Computed values

Formula & Symmetry & Method & Result \\
\hline
Ta₅NbS₄ & Aem2 & r2SCAN+rVV10 & ρ 10.29 g/cc; signed distance to the hull of all other phases (positive above) 48 meV atom⁻¹; cohesive energy (E_coh) 6.93 eV atom⁻¹; D(EF) 0.07 per eV per atom \\
Sc4Hf3Os9 & Pm-3m & r2SCAN meta-GGA & formation enthalpy -0.47 eV atom⁻¹ \\
OsInGa₂ & P4₂nm & r2SCAN meta-GGA & ρ 9.40 g/cc; cohesive energy (E_coh) 4.22 eV atom⁻¹ \\
ThUHg₆ & P4/mmm & DFT (PBE) & formation enthalpy 0.00 eV atom⁻¹ \\
KBiSI₂ & P2₁/m & r2SCAN meta-GGA & net magnetic moment μ 0.00 μ_B/atom \\
NaZnAs & P6₃/mmc & r2SCAN+rVV10 & formation enthalpy -0.52 eV atom⁻¹ \\
CsH₃F₄ & R3c & HSE06 hybrid DFT & calculated Eg^dir 9.61 eV \\
KH₂I₂ & P4̄m2 & r2SCAN meta-GGA & ρ 3.39 g/cc; signed distance to the hull of all other phases (positive above) 27 meV atom⁻¹; cohesive energy (E_coh) 2.27 eV atom⁻¹ \\